| Formula | Symmetry | Method | Result |
|---|---|---|---|
| GdReMnH7 | R3m | DFT (r2SCAN) | magnetic moment per atom 0.0 Bohr magnetons per atom |
| MnAs4 | P2_1/c | r2SCAN+rVV10 | maximum local moment m_max 4.01 μ_B; magnetization 0.00 T; magnitude of the spin polarisation P at the Fermi energy 0.0 %; FM stabilisation energy against the most favourable competing order -15.9 meV per magnetic atom |